DFT results

Q: What does r²SCAN give for Ba2UN3 [Cmme]?
A: The mass per unit volume is 7.21 g cm⁻³, the energy above the convex hull of competing phases is 37 meV/atom and the atomisation energy per atom is 5.16 eV/atom.